{"formula": "Si-terminated bare CoSi₂(111) surface (outermost trilayer Si-Co-Si)", "case": "surface Co atom (bonded to 7 Si, and to W of the adsorbate; 0.2 Å below the adsorbate-free surface's top heavy atom) beside reacted WF6 (split into F5W (on Co and Si) and F (on Si)), surface coverage 0.91 nm⁻²", "xc": "PBEsol ΔSCF on r2SCAN+rVV10 geometries", "remark": "its lab check passed, but had no case like this; its calibration, in a metal, may not carry over; other products may be lower", "binding energy E_b of the cobalt 2p3/2 level with respect to the Fermi energy after calibration to one experimental line [eV]": 779.27}